Computed values

PBEsol gives an atomically thin sheet of BiSbSeSTe an electron affinity of 4.80 eV.
WC predicts that an atomically thin sheet of alpha-PbO (P4/nmm, No. 129) (3 monolayers) has an electron affinity of 2.37 eV.
PBEsol gives a (1 1 0)-oriented surface of SnWO4 (I41md, No. 109) (thickness t = 9.5 Å) (remark: doubtful: the cell isn't fully relaxed) an electron affinity of 4.38 eV.
PBE+D3(BJ) gives a sheet of Hf2ZrTiS8 (C2/m) (2 layers) an electron affinity of 5.60 eV.